DFT results

| crystal | case | method | R_Sb–I [Å] |
|---|---|---|---|
| gaseous SbI⁺ | doublet, cation of: antimony monoiodide | ωB97X-D3(BJ) | 2.528 |